1. polar o-phase (Pca21) HfO2 (001) film with 6 layers of metal ions and vacuum on both sides, polarization along c, 1 F⁻ adsorbed on the positive surface and 1 H⁺ on the negative surface per 26 Å² cell: r²SCAN+rVV10 (remark: not checked against measurements) mean bond length of F bound to 2 cations (at the polarization's positive face) 2.24 Å, mean Bader charge of F bound to 2 cations (at the polarization's positive face) -0.78 e, mean bond length of O bound to 2 cations (at the polarization's positive face) 2.01 Å, mean Bader charge of O bound to 2 cations (at the polarization's positive face) -1.29 e, mean bond length of O bound to 3 cations (at the polarization's positive face) 2.16 Å, mean Bader charge of O bound to 3 cations (at the polarization's positive face) -1.25 e